Simulation summary

Task: estimate the PBE result for NbTiSr₂Se₆ in P3̄m1.
Answer: density of states at the Fermi level 0.148 states/eV per atom, elastic stiffness c11 69.55 GPa, elastic stiffness c12 36.77 GPa, elastic stiffness c13 19.80 GPa, elastic stiffness c33 98.73 GPa and elastic stiffness c44 -17.30 GPa

Task: estimate the LDA result for gahnite (Al₂ZnO₄) (-2.4% biaxial strain in the (001) plane).
Answer: calculated lowest direct bandgap 4.348 eV

Task: estimate the LDA result for VBiC₂ in P6₃mc.
Answer: volume 17 A^3/atom

Task: estimate the PBE result for WC-type TaAs.
Answer: electronic density of states near the Fermi level (within about 0.2 eV) 0.150 states/eV per atom and Fermi-surface average of v_F 3.834 10⁵ m/s